Task: estimate the r2SCAN on HSE06 geometries result for $\mathrm{Mn_{Ga}}$–$\mathrm{In_{Ga}}$ in wurtzite gallium(III) nitride (charge +2, spin 1, about C1 symmetry, nucleus: Ga with 4 N at 1.92 to 2.04 Å, 3.19 Å from the atom with the most spin).
Answer: quadrupole coupling eQVzz/h of ⁶⁹Ga 27.9 MHz and net spin on the atom (in its Voronoi cell) 0.009 electrons